Computed values

At the DFT (PBEsol) level, Rb2TeBrCl3I2 (space group Cm) (remark: doubtful) shows an electron effective mass of 0.53 m0.

At the r2SCAN+D3(BJ) level, a nanosheet of MgSb2F8 (space group C2/m, monoclinic) (1 monolayer) (remark: doubtful) shows an electron effective mass of 4.00 m0.

According to hybrid DFT (HSE06), RbLi2SbBr6 (space group R-3, rhombohedral) has an electron effective mass of 0.76 m0.

According to DFT-LDA, In4SiCS2 (space group I-42m, tetragonal) has an electron effective mass of 0.07 m0.

According to DFT-LDA, CdZn4S3Te2 (space group Imm2) has an electron effective mass of 0.11 m0.

According to HISS+SOC, TiSnPtSe6 (space group P312) has an electron effective mass of 0.70 m0.

According to r2SCAN+D3(BJ)+SOC, copper aluminium ditelluride (space group Pm, monoclinic) has an electron effective mass of 0.50 m0.

At the BEEF-vdW level, Cu2AgTaSSe3 (space group Cm, monoclinic) shows an electron effective mass of 1.16 m0.

At the HSEsol+SOC level, Y2CBr2 (space group R-3m, rhombohedral) shows an electron effective mass of 0.52 m0.

According to DFT (r2SCAN), NaAgTa2N4 (space group I-4, tetragonal) has an electron effective mass of 0.63 m0.

At the GLLB-SC level, Zn2SiGeP4 (space group I-4, tetragonal) shows an electron effective mass of 0.49 m0.

According to DFT (r2SCAN), Pb8Se3TeS4 (space group Pm) (remark: doubtful) has an electron effective mass of 0.18 m0.

At the rev-vdW-DF2 level, PbCdSe2 (space group P63mc, hexagonal) shows an electron effective mass of 0.27 m0.

At the r2SCAN+D3(BJ) level, a nanosheet of ZrTeS4 (space group C2/m, monoclinic) (3 monolayers) (remark: doubtful) shows an electron effective mass of 0.24 m0.

According to rVV10, MoTlOCl4 (space group C2, monoclinic) has an electron effective mass of 1.28 m0.

According to hybrid DFT (HSE06), Cs2SnCl3Br (space group I4mm, tetragonal) has an electron effective mass of 0.28 m0.

According to GAM, Sr4PbS5 (space group I4/mmm, tetragonal) has an electron effective mass of 0.27 m0.

According to hybrid DFT (HSE06), Rb2CaH4 (space group I4/mmm, tetragonal) has an electron effective mass of 0.74 m0.

At the DFT-LDA level, a nanosheet of AgPbI3 (space group Cmc21, orthorhombic) (2 monolayers) (remark: doubtful: the result may have an error that comes from the set-up or the analysis) shows an electron effective mass of 0.42 m0.

According to HLE17, SnHgSe2 (space group R3m, rhombohedral) has an electron effective mass of 0.57 m0.

At the rVV10 level, a nanosheet of ditin trioxide (space group C2/m, monoclinic) (1 monolayer) shows an electron effective mass of 0.85 m0.

According to DFT (r2SCAN), KIBr (space group C2/m, monoclinic) has an electron effective mass of 0.98 m0.

According to DFT (r2SCAN), BaBi2O6 (space group Fddd, orthorhombic) has an electron effective mass of 0.46 m0.

At the r2SCAN+D3(BJ) level, InAlCl6 (space group C2, monoclinic) shows an electron effective mass of 0.90 m0.